{"compound": "rock-salt scandium monoselenide", "space_group": "Fm-3m", "system": "(001) biaxial strain, ε = -2%", "method": "MS1", "average DOS within approximately ±0.2 eV of the Fermi level [states/eV per atom]": 0.562, "mean Fermi speed [10⁵ m/s]": 7.009, "strain energy E_s [meV/atom]": 14.58, "average in-plane stress (tensile positive) [GPa]": -5.240}
{"compound": "germanium telluride", "space_group": "P3m1", "method": "SCAN+rVV10", "average DOS within approximately ±0.2 eV of the Fermi level [states/eV per atom]": 0.135}